{"compound": "Ag2SbGaSe4", "space_group": "Ama2", "method": "HSE06", "remark": "doubtful: it includes the strain energy of another functional's geometry", "ΔE relative to the I-4 configuration [meV per atom]": 32.58}
{"compound": "Zn4SeSTe2", "space_group": "Fmm2", "method": "PBEsol+D3", "remark": "doubtful: it includes the strain energy of another functional's geometry", "ΔE relative to the I-4 configuration [meV per atom]": 20.41}
{"compound": "In2LiAgTe4", "space_group": "Fmm2", "method": "LDA", "remark": "doubtful: it includes the strain energy of another functional's geometry", "ΔE relative to the I-4 configuration [meV per atom]": 7.798}
{"compound": "CuAg2PS4", "space_group": "Aem2", "method": "WC", "remark": "doubtful: it includes the strain energy of another functional's geometry", "ΔE relative to the I-4 configuration [meV per atom]": 3.366}
{"compound": "Ga2ZnPo4", "space_group": "Ama2", "method": "r2SCAN", "remark": "doubtful: it includes the strain energy of another functional's geometry", "ΔE relative to the I-4 configuration [meV per atom]": 14.48}
{"compound": "Ag2CuInS4", "space_group": "Fmm2", "method": "N12", "remark": "doubtful: it includes the strain energy of another functional's geometry", "ΔE relative to the I-4 configuration [meV per atom]": -0.676}
{"compound": "Ag4Cl2IBr", "space_group": "Aem2", "method": "LDA", "remark": "doubtful: it includes the strain energy of another functional's geometry", "ΔE relative to the I-4 configuration [meV per atom]": 0.611}
{"compound": "Ag2MgGeSe4", "space_group": "Fmm2", "method": "PBEsol+D3", "remark": "doubtful: it includes the strain energy of another functional's geometry", "ΔE relative to the I-4 configuration [meV per atom]": 13.42}
{"compound": "Zn2SnCdTe4", "space_group": "Ama2", "method": "HSE06", "remark": "doubtful: it includes the strain energy of another functional's geometry", "ΔE relative to the I-4 configuration [meV per atom]": 4.864}
{"compound": "CdMgSi2As4", "space_group": "Aem2", "method": "r2SCAN", "ΔE relative to the I-4 configuration [meV per atom]": 50.74}
{"compound": "Sn2ZnMgAs4", "space_group": "Fmm2", "method": "MS-PBEl", "remark": "doubtful: it includes the strain energy of another functional's geometry", "ΔE relative to the I-4 configuration [meV per atom]": 8.716}
{"compound": "Cu2BeGeS4", "space_group": "Aem2", "method": "TM", "remark": "doubtful: it includes the strain energy of another functional's geometry", "ΔE relative to the I-4 configuration [meV per atom]": 16.74}
{"compound": "In2AgNaSe4", "space_group": "Ama2", "method": "WC", "remark": "doubtful: it includes the strain energy of another functional's geometry", "ΔE relative to the I-4 configuration [meV per atom]": 65.16}
{"compound": "BiAgSiSe4", "space_group": "P1", "method": "vdW-DF2", "remark": "doubtful: it includes the strain energy of another functional's geometry", "ΔE relative to the I-4 configuration [meV per atom]": 23.86}
{"compound": "SnZrLaKO6", "space_group": "P-42c", "method": "PBEsol", "ΔE relative to the I-4 configuration [meV per atom]": 8.742}
{"compound": "Al4Si2SeS", "space_group": "P1", "method": "WC", "ΔE relative to the I-4 configuration [meV per atom]": 40.38}
{"compound": "Ag2CuAsSe4", "space_group": "Fmm2", "method": "r2SCAN", "remark": "doubtful: it includes the strain energy of another functional's geometry", "ΔE relative to the I-4 configuration [meV per atom]": 32.20}
{"compound": "LiAgIn2Se4", "space_group": "Fmm2", "method": "optB88-vdW", "remark": "doubtful: it includes the strain energy of another functional's geometry", "ΔE relative to the I-4 configuration [meV per atom]": 6.793}
{"compound": "ZnLi2GeS4", "space_group": "Ama2", "method": "TPSSh", "remark": "doubtful: it includes the strain energy of another functional's geometry", "ΔE relative to the I-4 configuration [meV per atom]": 14.02}
{"compound": "Zn2HgCdS4", "space_group": "Fmm2", "method": "HSE06", "ΔE relative to the I-4 configuration [meV per atom]": 10.07}
{"compound": "NaBaAgHfS4", "space_group": "P-421m", "method": "HSE06", "ΔE relative to the I-4 configuration [meV per atom]": 6.479}
{"compound": "TlCdZnAgS4", "space_group": "Ama2", "method": "AM05", "remark": "doubtful: it includes the strain energy of another functional's geometry", "ΔE relative to the I-4 configuration [meV per atom]": 9.988}
{"compound": "ZnBeSi2P4", "space_group": "Aem2", "method": "LAK", "remark": "doubtful: it includes the strain energy of another functional's geometry", "ΔE relative to the I-4 configuration [meV per atom]": 44.15}
{"compound": "PbHgBeSe4", "space_group": "Aem2", "method": "LDA", "remark": "doubtful: it includes the strain energy of another functional's geometry", "ΔE relative to the I-4 configuration [meV per atom]": 29.11}